DFT results

1. CaMgTl2BrCl5 in P1, No. 1, at 2 gigapascals: DD-r2SCANH calculated minimum direct band gap 5.591 eV